First-principles data

* unpassivated clean InAs(110) surface, reaction CBr4(g) → CBr3* + Br* (dissociative adsorption; CBr3 goes to the In atom and Br to the As atom) at two bonded surface atoms (bare In and bare As), 1.57 nm² slab cell: r²SCAN+rVV10 (remark: not checked against measurements) adsorption energy before reaction (negative if bound) -0.69 eV, energy change from the separated reactants to the product, at the best site located -2.39 eV
* O_i in a-In-Ga-Zn-O (In:Ga:Zn = 3:2:1), at a site where it rests at charge 0 as a peroxide ion, with O bonded to Ga at 1.89 Å, Ga at 2.06 Å, and O bonded to Ga at 2.08 Å, In at 2.15 Å, In at 2.34 Å: HSE06 (relaxed in HSE06) (remark: a learned potential made the glass; not checked against measurements, and a related check on crystals missed; one site in one model) (0/−1) charge transition level below the CBM 0.52 eV, (−1/−2) charge transition level below the CBM 1.33 eV, (0/−2) charge transition level above the VBM 1.67 eV, (−1/−2) charge transition level above the VBM 1.26 eV
* the reaction Rh(CH2CHCH2)(CO)2* → Rh(CH2CHCH)(CO)2* + H* on Rh(211) precovered with 11.2 H per nm², 1.07 nm² cell: RPBE//rev-vdW-DF2 (remark: the layer rearranges into a higher form than its reference, and a lower one may exist) barrier height from the adsorbed reactant to the transition state 0.60 eV, transition-state level on the energy profile, with the gas-phase reactant as zero -0.52 eV
* tetragonal zirconium trialuminide (I4/mmm, #139), suspended (110)-oriented film, 1.27 nm in thickness,, D0₂₃, 9 layers, double-sided Al termination, 300 K, conduction along [1-1-1]: PBEsol on rescaled r²SCAN geometries (remark: not checked against measurements) width-normalized ballistic conductance at ΔE<sub>F</sub> = -0.2 eV 5.13 G₀/nm, width-normalized ballistic conductance at ΔE<sub>F</sub> = -0.1 eV 5.15 G₀/nm, width-normalized ballistic conductance at ΔE<sub>F</sub> = +0.1 eV 4.99 G₀/nm, width-normalized ballistic conductance at ΔE<sub>F</sub> = +0.2 eV 5.18 G₀/nm
* gaseous TaEtCl4, name: tetrachloro(ethyl)tantalum: binary-encounter-Bethe (BEB) theory on G0W0 levels//ωB97X-D3(BJ) (remark: not checked against measurements) total electron-impact ionization cross section at the peak 24.2 Å², peak position of the electron-impact ionization cross section 70 eV
* Al(N(CH3)2)Cl adsorbed on Al/Cu-terminated η2-CuAl(001) (axes b < c < a): optB88-vdW//rev-vdW-DF2 (remark: the same calculation in rev-vdW-DF2 missed its lab check) formation energy relative to Al(s), CH<sub>4</sub>(g), NH<sub>3</sub>(g), HCl(g) and H<sub>2</sub>(g) -1.69 eV
* an extra Co atom in silicon-rich hydrogenated amorphous silicon nitride (SiN:H) with 13% H, mean over cells' lowest sites: PBEsol on r²SCAN geometries (remark: not checked against measurements; the glass is a bond-switching model; charge or spin leaves the guest in some cells; this method may prefer other sites; an electronic state is unsure; inside a band) (+3/+2) charge transition level above the VBM -0.64 eV
* amorphous phase of HfSiO<sub>4</sub>, reaction Si-O + NH3 → Si-NH2 + H-O of one molecule with one Si-O bond, minimum from a search over such bonds: rev-vdW-DF2 on r²SCAN+rVV10 geometries (remark: barely checked against measurements; a learned potential made the glass; probably about 0.2 eV too low, to judge by coupled cluster on molecules; the search is unsure in glasses with a metal; the attacked bond doesn't fully break) barrier height ΔE‡ relative to the infinitely separated molecule and glass 0.13 eV
* AlN(10-10), with one NH2 on each top Al and one H on each top N, Si atom (bonded to 2 H and 2 Cl, and to 2 N of the surface) of intact adsorbed SiH2Cl2, coverage 1.08 per nm²: PBEsol ΔSCF on r²SCAN+rVV10 geometries (remark: its lab check passed, but had no case like this; partly dissociated, with a bond stretched by over 18%) BE(Si 2p3/2) relative to E<sub>vac</sub> of the surface prior to adsorption (single-line experimental calibration) 105.02 eV
* amorphous In2O3, In atom (bonded to 6 O; 3.22 Å from the defect) at an O vacancy holding two H (charge 0; as two H on metals; the missing O was bonded to 3 In; nearest metals In at 2.2 Å, In at 2.3 Å, In at 2.4 Å, In at 3.2 Å and In at 3.2 Å): r²SCAN (remark: such values missed their lab check, which had only other elements; a learned potential made the glass) quadrupole coupling constant C_Q of ¹¹⁵In 270 MHz, η<sub>Q</sub> 0.20
* amorphous InZnO_x (In/Zn = 1/2), O atom (bonded to 2 In and 2 Zn; to 2 In and 1 Zn without the defect; 3.20 Å from the defect) at interstitial H (charge -1; as a hydroxyl; nearest metals Zn at 2.5 Å, Zn at 2.6 Å, Zn at 2.7 Å, Zn at 2.8 Å and Zn at 2.9 Å): r²SCAN (remark: such values missed their lab check; a learned potential made the glass; it may ionize in a larger cell; metals trap two of the electrons, and in HSE06 such forms are almost never as stable as charge +1; includes a lasting rearrangement of the glass) ¹⁷O quadrupolar coupling constant C_Q 2.43 MHz, η<sub>Q</sub> 0.82
* OH-terminated amorphous Ta<sub>2</sub>O<sub>5</sub> (4.7 OH nm⁻²), surface O atom (bonded to 2 Ta, and to Hf of the adsorbate; 1.9 Å below the adsorbate-free surface's top heavy atom) beside the adsorbed product of the step O-H* + O-Hf(NEtMe)3* → (O)2Hf(NEtMe)2* + HNEtMe (earlier: Hf(NEtMe)4 binds at O-H and loses NEtMe as HNEtMe), adsorbate coverage of 0.79 per nm²: r²SCAN ΔSCF on r²SCAN+rVV10 geometries (remark: its lab check passed, but had no case like this; one small patch, and a learned potential made the glass; the surface is metastable, as it has a lower form; the product may have lower forms) BE(O 1s) relative to E<sub>vac</sub> of the surface prior to adsorption (single-line experimental calibration) 535.12 eV, XPS chemical shift of O 1s from the substrate component -0.11 eV, initial-state contribution to the substrate-referenced oxygen 1s binding-energy shift -0.25 eV, final-state relaxation term in BE(O 1s) − BE(substrate O 1s) 0.14 eV
* amorphous InGaZnO4 with 6.9 OH per nm², band of the bend of OH bonded to Ga and Mo (mixed with the Mo-Cl stretch of Cl bonded to Mo; the lower in wavenumber of 2 such; one mode per cell) at the reacting site after the step O-H* + MoO2Cl2 → O-MoO2Cl* + HCl, 1.2 nm² cell: GGA-PBEsol (remark: not checked against measurements; one small patch, and a learned potential made the glass; the product may have lower forms; less sure, as it couples to atoms that were held; rough, from few k-points) infrared intensity per cell, sum of the two in-plane polarizations 15 km/mol
* added Ag atom in a-W<sub>2</sub>N, geometry-optimized from the largest cavities, site average: r²SCAN (remark: this method missed its lab check; a learned potential made the glass; other atoms move most in some hops; the glass settled further at some sites; an estimate, as the glass settled further at some sites; single hops understate the barrier to diffusion) transition-state solution energy for the easiest hop, relative to bulk silver 3.32 eV
* interstitial H near the interface of SiO2 on GaN(1-100), 0.1 Å into the amorphous SiO2 from interface 1, bonded to 1 N at charge +1, bonded to 1 N at charge -1: HSE (remark: one site in one model; shallow levels aren't counted; the H stays a proton, with its electrons on the stack's own atoms; its depth differs with its charge) stable charge state at the VBM of GaN 1 e, most stable defect charge when the Fermi energy is at the bottom of the GaN conduction band -1 e
* regular Ga-O bond near the interface of amorphous SiO<sub>2</sub> on β-Ga<sub>2</sub>O<sub>3</sub>(-201), 0.0 Å into the β-Ga2O3 from interface 1, total charge 0, reaction: Ga-O + HF → Ga-F + H-O: RPBE (remark: one path at one site in one model; may include a change elsewhere in the stack; not checked against measurements) ΔE = E<sub>final</sub> − E<sub>initial</sub> 0.42 eV
* bare Mo(110), band of the antisymmetric W-Cl stretch of Cl bonded to Mo and W (one mode per cell) at the reacting site after the step WCl5 → WCl4* + Cl*, 1.1 nm² cell: GGA-PBEsol (remark: the product may have lower forms) average length of the stretching bonds 2.378 Å
* Ca/Ge co-doped zinc-blende GaN (25% Ca and 25% Ge, as fractions of cation sites), no applied stress, one SQS realization with cell contents Ga<sub>24</sub>Ca<sub>12</sub>Ge<sub>12</sub>N<sub>48</sub>: r²SCAN+rVV10 (remark: not checked against measurements) unit-cell parameter a 4.658 Å
* gas-phase ion-pair formation e⁻ + HfCl3(hmds) → HfCl2(hmds)⁺ (rearranged) + Cl⁻ + e⁻, hmds: bis(trimethylsilyl)amido: r²SCAN-D4//ωB97X-D3(BJ) (remark: not checked against measurements) thermochemical threshold E<sub>th</sub>(0 K) 7.07 eV
* hydroxylated (101) face of α-cristobalite SiO<sub>2</sub> with 4.9 OH nm⁻² present as single silanols, band of the Si-O stretch of OH bonded to Si (mixed with the bend of OH bonded to Si; motion of the slab's own bonds; the highest in wavenumber of 3 such; one mode per cell) at the reacting site after the step O-HfBr3* + H → O-HfBr2* + HBr (earlier: HfBr4 binds at O-H and loses Br as HBr), lateral cell size 1.6 nm²: r²SCAN+rVV10 (remark: the product may have lower forms) average length of the stretching bonds 1.619 Å, Cartesian IFC between the bonded atoms in the bond direction 27.7 eV/Å², assigned motion's contribution to the vibrational band 48 %
* V_Al near the interface of coherently strained Al<sub>0.25</sub>Ga<sub>0.75</sub>N on GaN(0001), in Al<sub>0.25</sub>Ga<sub>0.75</sub>N, 1.6 Å from interface 1 (GaN (0001), Ga face, against Al<sub>0.25</sub>Ga<sub>0.75</sub>N), 4 N first neighbours: r²SCAN (remark: one site in one model; a metastable level in HSE06; a broken-symmetry spin state; the same calculation in HSE06 missed its lab check) thermodynamic charge transition level ε(+1/0) referenced to the GaN valence band maximum 0.05 eV
* the transition state of the gas-phase insertion TiCpCl3 + SiF2 → Ti(SiClF2)CpCl2, singlet path: ωB97X-D3(BJ) Ti···Cl separation in the bond undergoing cleavage 2.30 Å, Mayer bond order of the breaking Ti–Cl bond 0.89, Ti···Si separation in the nascent bond 3.22 Å, Mayer bond order of the developing titanium–silicon bond 0.23, Si···Cl separation in the nascent bond 2.63 Å, Mayer bond order of the developing silicon–chlorine bond 0.32
* 4H-carborundum (P6<sub>3</sub>mc, #186), complex formed by a substitutional Be impurity at the Si site and a substitutional Ga impurity at the Si site (Be<sub>Si</sub>–Ga<sub>Si</sub>), 4H polytype, charge 0, spin 1/2, on the hexagonal site of Si and the hexagonal site of Si, about C1 symmetry, nucleus: C with 4 Si at 1.87 to 1.91 Å, 3.06 Å from the atom with the most spin: PBEsol on HSE06 geometries (remark: not fully relaxed; probably depends on the cell's size) carbon-13 contact hyperfine coupling 4.49 MHz, dipolar part of the ¹³C hyperfine interaction, (A∥ − A<sub>iso</sub>)/2 4.62 MHz, spin-up minus spin-down electron count in the atom's Voronoi cell 0.043 electrons
* non-crystalline In–Ga–Zn oxide with [In]:[Ga]:[Zn] = 5:1:6, O atom (bonded to 1 Ga and 2 Zn; 3.34 Å from the defect) at an O vacancy (charge 0; the missing O was bonded to 4 Zn; nearest metals Zn at 1.5 Å, Zn at 1.6 Å, Zn at 1.7 Å, Zn at 2.9 Å and Zn at 3.2 Å): r²SCAN (remark: not checked against measurements; a learned potential made the glass; with the core hole its sign may differ) O 1s binding energy shift in the initial-state approximation, relative to the O mean in the pristine film -0.05 eV, O 1s BE shift (initial state only, same atom, defective minus pristine) -0.06 eV
* Si<sub>0.5</sub>Ge<sub>0.5</sub>(100)-(2×1) with the dangling bond of every dimer atom saturated by one Cl, surface Si atom (bonded to Si and 2 Ge, and to C of the adsorbate; 2.0 Å below the adsorbate-free surface's top heavy atom) beside reacted AlMe3 (split into C2H6AlCl (with Cl from the slab, on Cl) and CH3 (on Si)), adsorbate coverage of 0.82 per nm²: r²SCAN+rVV10 (remark: one random arrangement of the alloy; other products may be lower) Si–Si bond length 2.36 Å, shortest Si–Ge bond length 2.40 Å, largest bond length d(Si–Ge) 2.46 Å, length of the Si-C bond to the adsorbed species 1.86 Å
* amorphous In-Ga oxide (In:Ga = 1:1), In atom (bonded to 5 O; 2.46 Å from the defect) at an O vacancy (charge 0; the missing O was bonded to 3 In and 1 Ga; nearest metals Ga at 1.5 Å, In at 2.0 Å, In at 2.4 Å, In at 2.5 Å and Ga at 3.5 Å): HSE06 on r²SCAN geometries (remark: such values missed their lab check, which had only other elements; a learned potential made the glass) quadrupole coupling constant C_Q of ¹¹⁵In -341 MHz
* non-crystalline In–Ga–Zn oxide with [In]:[Ga]:[Zn] = 1:1:2, In atom (bonded to 6 O; 3.74 Å from the defect) at an O vacancy (charge 0; the missing O was bonded to 1 In, 1 Ga and 2 Zn; nearest metals Zn at 1.8 Å, In at 1.9 Å, Zn at 1.9 Å, Ga at 2.5 Å and Zn at 3.4 Å): r²SCAN (remark: not checked against measurements; a learned potential made the glass; with the core hole its sign may differ) In 1s binding energy shift in the initial-state approximation, relative to the In mean in the pristine film -0.07 eV, In 1s BE shift (initial state only, same atom, defective minus pristine) 0.09 eV
* α-aluminum(III) oxide (R-3c, #167), complex formed by a substitutional Ca impurity at the Al site and a substitutional Zn impurity at the Al site (Ca<sub>Al</sub>–Zn<sub>Al</sub>), charge -1, spin 1/2, about C1 symmetry, nucleus: O with 3 Al at 1.85 to 1.97 Å, with the most spin: HSE spin-up minus spin-down p occupation in the atom's PAW sphere 0.421 electrons
* amorphous Ga-Zn oxide (Ga:Zn = 2:1), 12 O atoms (those within 4 Å of the defect) at interstitial H (charge -1; as H on metal; nearest metals Ga at 1.7 Å, Ga at 1.8 Å, Zn at 2.7 Å, Zn at 3.0 Å and Ga at 3.1 Å): r²SCAN (remark: not checked against measurements; a learned potential made the glass; usually not the lowest form at this charge; without the cell's charged background, about 0.2 eV higher per unit of positive charge) initial-state contribution to the mean oxygen 1s binding-energy shift from the same atoms in the absence of the defect -0.33 eV
* aqueous reaction in which H<sub>2</sub>SO<sub>5</sub> oxidizes GeH<sub>3</sub>-H at its Ge–H bond, 3 extra waters included explicitly, relative to the preassociated etchant at 1 M, single-step oxidation path: LC-ωPBE-D3(BJ)/SMD//B3LYP-D4 (remark: this method missed its lab check; the change with temperature is unreliable; B3LYP-D4 and ωB97M-V disagree, so the saddle may be misplaced; ωB97M-V's barriers for Ge and SiGe are far above those from measured etch rates) log10 of the per-bond transition state theory rate in s⁻¹ at 80 °C with 1 M preformed etchant complex -10.0, log10 of the per-bond transition state theory rate in s⁻¹ at 130 °C with 1 M preformed etchant complex -7.9
* bare anatase TiO<sub>2</sub>(101), reaction Zr(NMe2)4 → Zr(NMe2)3* + NMe2* (dissociative adsorption), periodic cell with a 1.16 nm² cross section: r²SCAN+rVV10 length of the newly formed Zr–O bond in the product 2.05 Å, length of the newly formed N–Ti bond in the product 1.92 Å
* gas-phase oxidative-addition pathway from Pt(CH<sub>2</sub>CHCH<sub>2</sub>)<sub>2</sub> + GeH<sub>4</sub> to PtH(CH<sub>2</sub>CHCH<sub>2</sub>)<sub>2</sub>(GeH<sub>3</sub>): ωB97X-D3(BJ) r_Ge–H (broken bond, product geometry) 2.56 Å, Mayer bond index for the cleaved Ge-H bond in the product 0.11, Pt-Ge distance in the product (new bond) 2.41 Å, product Mayer bond order for the newly created Pt–Ge bond 0.82, Pt-H distance in the product (new bond) 1.58 Å, product Mayer bond order for the newly created Pt–H bond 0.79